Simulation summary

## Sn3InY2 in Cmmm
DFT-r2SCAN results
elastic constant (C44): 30.6 GPa
elastic constant (C55): 46.7 GPa
elastic constant (C66): 24.4 GPa

## VTiSc2O6 in R3
r²SCAN+U results
elastic constant (C11): 318 GPa
elastic constant (C12): 158 GPa
elastic constant (C13): 124 GPa
elastic constant (C33): 262 GPa
elastic constant (C44): 95.8 GPa
elastic constant (C14): -1.2 GPa

## IrMg6 in Cmcm
DFT-r2SCAN results
elastic constant (C44): 38.9 GPa
elastic constant (C55): 24.8 GPa
elastic constant (C66): 31.4 GPa

## Sc2Rh3Al in Cmmm
DFT-r2SCAN results
elastic constant (C44): 76.4 GPa
elastic constant (C55): 69.3 GPa
elastic constant (C66): 98.2 GPa